{"compound": "Li3Ni3Sn2", "space_group": "R3m", "method": "r²SCAN", "wavelength of the dip in R(λ) [nm]": 400, "dip reflectivity R_dip [%]": 32}
{"compound": "Cd2Cl7Cs3", "space_group": "I4/mmm", "method": "r²SCAN+rVV10", "Bader partial charge averaged over Cs sites [e]": 0.87, "Bader partial charge averaged over Cd sites [e]": 1.23, "Bader partial charge averaged over Cl sites [e]": -0.73}
{"compound": "CrMo5", "space_group": "Cmmm", "method": "r²SCAN", "DOS at EF [per eV per atom]": 0.50}
{"compound": "Br8LiNa3Tl4", "space_group": "R-3m", "method": "r²SCAN+rVV10 shifted to the HSE06 gap", "long-wavelength refractive index": 2.01, "ε_inf": 4.04, "RI at 589 nm": 2.09, "Δn(λ → ∞)": 0.087, "Δn(589 nm)": 0.104, "Abbe value": 18}
{"compound": "C12H20N14Ni", "space_group": "P-1", "method": "r²SCAN+rVV10", "hole eff. mass (4° from [101]) [m_e]": 2.1, "hole eff. mass (15° from [10−1]) [m_e]": 12, "hole effective mass mh* at 11° from the b* axis [m_e]": 36}
{"compound": "NaMnSb", "space_group": "P4/nmm", "method": "r²SCAN", "total magnetic moment per atom [Bohr magnetons per atom]": 0.00}
{"compound": "Ba3O9Sb2Y", "space_group": "P-3m1", "method": "r²SCAN", "shortest Sb–O bond length [Å]": 2.00, "shortest Y–O bond length [Å]": 2.22, "shortest Ba–O bond length [Å]": 2.96}
{"compound": "ZrMnNi4", "space_group": "F-43m", "method": "r²SCAN", "real part ε1 of the complex permittivity for 633 nm light": -13, "imaginary part of the relative permittivity at 633 nm": 22}
{"compound": "AuGa3Sc2", "space_group": "Pmm2", "method": "r²SCAN", "elastic stiffness C11 [GPa]": 120, "elastic stiffness C12 [GPa]": 62.1, "elastic stiffness C13 [GPa]": 60.2, "elastic stiffness C22 [GPa]": 188, "elastic stiffness C23 [GPa]": 84.3, "elastic stiffness C33 [GPa]": 210}
{"compound": "InTe2Y", "space_group": "R3m", "method": "r²SCAN+rVV10", "mean Bader atomic volume of yttrium [Å^3]": 16.5, "mean Bader atomic volume of indium [Å^3]": 31.1, "mean Bader atomic volume of tellurium [Å^3]": 43.6}
{"compound": "Ba2MgAu4Sn3", "space_group": "P-4m2", "method": "r²SCAN", "width of the hyperbolic region [eV]": 0.00, "average interband ε₂ between 800 and 2500 nm": 25}
{"compound": "Ga8Mg3", "space_group": "C2/m", "method": "r²SCAN", "remark": "metallic, and in good metals electrons carry most of the heat", "K/G": 3.76, "P-wave velocity VP [km/s]": 3.87, "shear wave velocity [km/s]": 1.72, "mean sound velocity vm [km/s]": 1.94, "TD [K]": 219, "κ_min [W m-1 K-1]": 0.58}
{"compound": "EuGeS4Zn", "space_group": "Fddd", "method": "r²SCAN", "Vzz(Zn) [×10²¹ V/m²]": 6.61, "Zn quadrupolar asymmetry parameter ηQ": 0.11, "absolute value of eQV_zz/h at the zinc nucleus [MHz]": 19.5, "highest pure quadrupole resonance frequency of zinc [MHz]": 5.84, "Vzz(Ge) [×10²¹ V/m²]": 7.76, "Ge quadrupolar asymmetry parameter ηQ": 0.46}
{"compound": "In2La3Sc", "space_group": "Cmmm", "method": "r²SCAN", "mean Bader atomic volume of lanthanum [Å^3]": 27.8, "mean Bader atomic volume of scandium [Å^3]": 22.1, "mean Bader atomic volume of indium [Å^3]": 39.5}
{"compound": "MgPd15Bi4", "space_group": "P4/mmm", "method": "r²SCAN", "lightness (L*)": 85, "color coordinate a*": 0.00, "CIE b*": 1, "colour coordinate C* (CIELAB)": 1}
{"compound": "Br4GaV", "space_group": "C2/m", "method": "HSE", "computed energy band gap [eV]": 0.66}
{"compound": "Ba3Y2OsO9", "space_group": "P-3m1", "method": "r²SCAN", "Bader partial charge averaged over Ba sites [e]": 1.58, "Bader partial charge averaged over Y sites [e]": 2.18, "Bader partial charge averaged over Os sites [e]": 2.57, "Bader partial charge averaged over O sites [e]": -1.30}
{"compound": "Ge2Zn2Zr", "space_group": "Cmcm", "method": "r²SCAN", "remark": "metallic, and in good metals electrons carry most of the heat", "Wiedemann–Franz estimate of κe at room temperature [W m-1 K-1]": 21, "K/G": 2.10, "P-wave velocity VP [km/s]": 4.92, "shear wave velocity [km/s]": 2.66, "mean sound velocity vm [km/s]": 2.96, "TD [K]": 346, "κ_min [W m-1 K-1]": 0.88}
{"compound": "C15H17BrN2O4", "space_group": "P2_1", "method": "r²SCAN+rVV10", "E_above_hull [meV atom⁻¹]": 196, "E_coh per atom [eV per atom]": 4.84, "density ρ [g/cc]": 1.62}
{"compound": "Co2O9Sr3Ta", "space_group": "C2", "method": "r²SCAN+U", "maximum integrated spin magnetization within an atomic sphere [Bohr magnetons]": 2.64, "energy of the most stable non-altermagnetic spin configuration with respect to the most stable altermagnetic one [meV per magnetic atom]": -162}
{"compound": "BaO24P6Sn4", "space_group": "R-3", "method": "r²SCAN", "cell volume per atom [A^3/atom]": 13.6}
{"compound": "Ba4Bi3InO12", "space_group": "Im-3m", "method": "r²SCAN", "imaginary dielectric function ε2 (interband only) at 0.5 eV": 32, "imaginary dielectric function ε2 (interband only) at 0.75 eV": 10, "imaginary dielectric function ε2 (interband only) at 1 eV": 2.8, "imaginary dielectric function ε2 (interband only) at 1.25 eV": 1.3, "imaginary dielectric function ε2 (interband only) at 1.5 eV": 0.93, "imaginary dielectric function ε2 (interband only) at 2 eV": 0.24}
{"compound": "Ag3Ba2Ga4Sn", "space_group": "P-4m2", "method": "r²SCAN", "mean Bader atomic volume of barium [Å^3]": 26.8, "mean Bader atomic volume of silver [Å^3]": 24.3, "mean Bader atomic volume of gallium [Å^3]": 21.3, "mean Bader atomic volume of tin [Å^3]": 27.9}
{"compound": "double perovskite Ca2CoO6Re", "method": "HSE", "maximum magnitude of the atomic-sphere moment μ(Co) [Bohr magnetons]": 2.60, "maximum magnitude of the atomic-sphere moment μ(Re) [Bohr magnetons]": 0.41}
{"compound": "ordered Cs0.5Rb0.5Au", "space_group": "Amm2", "method": "r²SCAN shifted to the HSE06 gap", "long-wavelength refractive index": 3.08, "ε_inf": 9.49, "RI at 589 nm": 2.79, "Δn(λ → ∞)": 1.062, "Δn(589 nm)": 0.750, "threshold energy for direct absorption of 1 per micrometer [eV]": 0.38}
{"compound": "SrAgZn11", "space_group": "C2/m", "method": "r²SCAN", "small-sphere absorption in water over the 400–700 nm range [μm²/μm³]": 10, "small-sphere absorption in water over the 700–1350 nm range [μm²/μm³]": 2.7}
{"compound": "CdLaPd", "space_group": "P-62m", "method": "r²SCAN", "remark": "metallic, and in good metals electrons carry most of the heat", "K/G": 3.13, "P-wave velocity VP [km/s]": 3.62, "shear wave velocity [km/s]": 1.71, "mean sound velocity vm [km/s]": 1.93, "TD [K]": 199, "κ_min [W m-1 K-1]": 0.47}
{"compound": "Cu2TaZn3", "space_group": "P4/mmm", "method": "r²SCAN", "DOS at EF [per eV per atom]": 0.33}
{"compound": "Al3Ge2ZnZr3", "space_group": "P-62m", "method": "r²SCAN", "Drude plasma frequency [eV]": 2.69, "rms Fermi velocity ⟨v_F²⟩^(1/2) [×10⁵ m/s]": 2.95, "λ × ρ0 [×10⁻¹⁶ Ω m²]": 21.9, "plasma frequency along the direction where it is lowest [eV]": 2.13, "ωp,max [eV]": 2.92, "resistivity × MFP along the best axis [×10⁻¹⁶ Ω m²]": 18.9}
{"compound": "SrTl", "space_group": "Pm-3m", "method": "r²SCAN", "density of states at the Fermi level with spin-orbit coupling [per eV per atom]": 0.55}
{"compound": "CaCl6K2Tl", "space_group": "P2_1/c", "method": "r²SCAN+rVV10", "Vzz(K) [×10²¹ V/m²]": -0.91, "K quadrupolar asymmetry parameter ηQ": 0.58, "absolute value of eQV_zz/h at the potassium nucleus [MHz]": 1.32, "highest pure quadrupole resonance frequency of potassium [MHz]": 0.697, "Vzz(Tl) [×10²¹ V/m²]": 2.59, "Tl quadrupolar asymmetry parameter ηQ": 0.66}
{"compound": "Ce2Pd9Sb3", "space_group": "Cmcm", "method": "r²SCAN", "spontaneous magnetization [T]": 0.00, "spin polarisation at the Fermi level [%]": 0.0}